Calculated properties

Formula  Space group  Case  Theory  Remark  Result
bixbyite indium(III) oxide  -  H_i-C_O pair, total magnetic moment 1 μB for q = +2 and 0 μB for q = +1  r2SCAN + one-dimensional multiphonon theory with HSE06 coupling  it has rearranged away from the named sites; one charge is never the lowest (negative U); other routes probably dominate; such values missed their lab check badly, and real capture can be far faster  direct multiphonon-emission cross section for conduction-band electron capture at 300 K, q = +2 1.6e-16 cm²
polar orthorhombic hafnia  Pca2_1  C_O, O sublattice position coordinated by 3 Hf atoms, mean separation 2.10 Å, total spin magnetization 0 μB (charge state 0), 1 μB (charge state -1), metastable state of the -1 defect  HSE06 + one-dimensional multiphonon theory  a lower electronic state was found; one vibration describes it poorly; from an extrapolated curve; such values missed their lab check badly, and real capture can be far faster  direct multiphonon-emission cross section for conduction-band electron capture at 300 K, q = 0 9.8e-15 cm²; direct multiphonon-emission cross section for conduction-band electron capture at 150 K, q = 0 1.2e-14 cm²; direct multiphonon-emission cross section for conduction-band electron capture at 450 K, q = 0 8.5e-15 cm²; electron capture coefficient Cn at 300 K by direct multiphonon capture, initial charge state 0 8.3e-08 cm³/s; thermal activation energy of σn near 300 K, electron capture at q = 0 -0.01 eV
diamond cubic silicon  Fd-3m  S_Si-Ga_Si pair, total magnetic moment 0 μB for q = +1 and 1 μB for q = 0  HSE06 + one-dimensional multiphonon theory  from an extrapolated curve; other routes probably dominate; such values missed their lab check badly, and real capture can be far faster  direct multiphonon-emission cross section for conduction-band electron capture at 300 K, q = +1 6.6e-15 cm²; direct multiphonon-emission cross section for conduction-band electron capture at 150 K, q = +1 3.4e-15 cm²; direct multiphonon-emission cross section for conduction-band electron capture at 450 K, q = +1 1e-14 cm²; electron capture coefficient Cn at 300 K by direct multiphonon capture, initial charge state +1 1.4e-07 cm³/s; thermal activation energy of σn near 300 K, electron capture at q = +1 0.03 eV
3C-silicon carbide  -  Zn_Si, total magnetic moment 2 μB for q = 0 and 1 μB for q = -1  DD-r2SCAN + one-dimensional multiphonon theory with HSE06 coupling  the carrier changes its orbital on the way; from an extrapolated curve; other routes probably dominate; such values missed their lab check badly, and real capture can be far faster  hole-capture cross section of the -1 charge state at 300 K, direct multiphonon process 8.1e-17 cm²
wurtzite gallium(III) nitride  P6_3mc  Ga_i-P_N pair, total magnetic moment 1 μB for q = +2 and 0 μB for q = +1  HISS + one-dimensional multiphonon theory with HSE06 coupling  one charge is never the lowest (negative U); such values missed their lab check badly, and real capture can be far faster  direct multiphonon-emission cross section for conduction-band electron capture at 300 K, q = +2 6.1e-16 cm²
beta-Si3N4  P63/m  B on Si's site next to a vacancy of N, on the N site with 3 Si neighbours at a mean 1.73 Å, net spin 1 μB at charge -1 and 0 μB at charge -2  r2SCAN + one-dimensional multiphonon theory with HSE06 coupling  one charge is never the lowest (negative U); the pair isn't bound at some charges; the carrier changes its orbital on the way; one vibration describes it poorly; such values missed their lab check badly, and real capture can be far faster  direct multiphonon-emission cross section for conduction-band electron capture at 300 K, q = -1 1.6e-23 cm²
HZO (HfZrO4)  Pc  Rh_Hf, μ_tot(q = -2) = 1 μB, μ_tot(q = -3) = 0 μB, q = -3 in a metastable atomic configuration  HSE06 + one-dimensional multiphonon theory  a lower electronic state was found; one vibration describes it poorly; such values missed their lab check badly, and real capture can be far faster  direct multiphonon-emission cross section for conduction-band electron capture at 300 K, q = -2 3.9e-18 cm²; direct multiphonon-emission cross section for conduction-band electron capture at 150 K, q = -2 3.2e-19 cm²; direct multiphonon-emission cross section for conduction-band electron capture at 450 K, q = -2 1.2e-17 cm²; electron capture coefficient Cn at 300 K by direct multiphonon capture, initial charge state -2 3.4e-11 cm³/s; thermal activation energy of σn near 300 K, electron capture at q = -2 0.08 eV
rutile (titania)  -  V_Ti, μ_tot(q = -1) = 1 μB, μ_tot(q = -2) = 0 μB, q = -2 in a metastable atomic configuration  HSE06 + one-dimensional multiphonon theory  one charge is never the lowest (negative U); depends on the cell's size; other routes probably dominate; such values missed their lab check badly, and real capture can be far faster  direct multiphonon-emission cross section for conduction-band electron capture at 300 K, q = -1 1.1e-16 cm²; direct multiphonon-emission cross section for conduction-band electron capture at 150 K, q = -1 1.6e-16 cm²; direct multiphonon-emission cross section for conduction-band electron capture at 450 K, q = -1 8.9e-17 cm²; electron capture coefficient Cn at 300 K by direct multiphonon capture, initial charge state -1 1.4e-09 cm³/s; thermal activation energy of σn near 300 K, electron capture at q = -1 -0.01 eV
β-gallium(III) oxide  C2/m  H_i-N_O pair, O sublattice position coordinated by 3 Ga atoms, mean separation 1.91 Å, total spin magnetization 1 μB (charge state +3), 0 μB (charge state +2), metastable state of the +2 defect  DD-r2SCAN + one-dimensional multiphonon theory with HSE06 coupling  the pair isn't bound at some charges; other routes probably dominate; depends on where the coupling is taken; such values missed their lab check badly, and real capture can be far faster  direct multiphonon-emission cross section for conduction-band electron capture at 300 K, q = +3 8.6e-19 cm²
hexagonal lanthana  -  C_O, total magnetic moment 2 μB for q = +2 and 1 μB for q = +1  HSE06 + one-dimensional multiphonon theory  one charge is never the lowest (negative U); from an extrapolated curve; other routes probably dominate; such values missed their lab check badly, and real capture can be far faster  direct multiphonon-emission cross section for conduction-band electron capture at 300 K, q = +2 8.8e-18 cm²; direct multiphonon-emission cross section for conduction-band electron capture at 150 K, q = +2 1.2e-18 cm²; direct multiphonon-emission cross section for conduction-band electron capture at 450 K, q = +2 5e-17 cm²; electron capture coefficient Cn at 300 K by direct multiphonon capture, initial charge state +2 1e-10 cm³/s; thermal activation energy of σn near 300 K, electron capture at q = +2 0.10 eV
alpha-aluminum oxide  -  W_i, total magnetic moment 1 μB for q = -1 and 0 μB for q = -2  HISS + one-dimensional multiphonon theory with HSE06 coupling  one charge is never the lowest (negative U); such values missed their lab check badly, and real capture can be far faster  direct multiphonon-emission cross section for conduction-band electron capture at 300 K, q = -1 1.1e-18 cm²